Simulation summary

- Gd–Ti co-doped polar o-phase ZrO<sub>2</sub> (Pca2_1) with Gd on 12.5% and Ti on 6.25% of cation sites, compensated by vacancies on 3.12% of O sites, stress-free, one Zr<sub>26</sub>Gd<sub>4</sub>Ti<sub>2</sub>O<sub>62</sub> SQS, most favourable unconstrained ferroelectric reversal path identified in a cell of 32 f.u.: PBEsol (remark: not checked against measurements; the polar phase is strongly distorted) switching barrier 67.6 meV per formula unit
- wurtzite GaN alloyed with Sc at 25% of the cation sites, (0001) film under +3% biaxial strain, one quasirandom Ga<sub>36</sub>Sc<sub>12</sub>N<sub>48</sub> supercell, lowest of the unconstrained polarization-reversal paths found, 48 f.u. reversed: HSE06 on r²SCAN+rVV10 geometries (remark: not checked against measurements) switching barrier 72.0 meV per formula unit